HSE06 run on Be3SeS2 (#9) finished: theoretical band gap = 3.75 eV
DD-RSH-CAM with spin-orbit coupling run on β-gallium(II) sulfide (#194) finished: theoretical band gap = 3.02 eV; vs experiment: band gap = 2.5 eV
HSE06 run on CaHf2SnS6 (Pmc21) finished: theoretical band gap = 1.68 eV
r²SCAN+rVV10 run on α-quartz-type gallium arsenate finished: theoretical band gap = 4.10 eV